Simulation summary

formula, case, method, remark, minimum Ti-Mo internuclear distance [Å], net Bader charge of the Ti solute atom [e], "GB expansion along the plane normal, referenced to the clean GB [Å]"
Ti impurity at the bcc Mo Σ5 (310)[001] symmetric tilt GB, "substituted for Mo, areal solute concentration 1.27 atoms/nm²", DFT-r2SCAN, the solute's site lies off the boundary plane, 2.64, 1.19, 0.00